DFT results

## cubic quadruple perovskite Mn7CdO12, neutral O vacancy, supercell of 40 atoms
r²SCAN+rVV10 results
density of states within about 0.4 eV of the Fermi level: 0.182 states/eV per atom
net spin moment of the cell: 54.01 μB
largest spin moment on one atom: 3.794 μB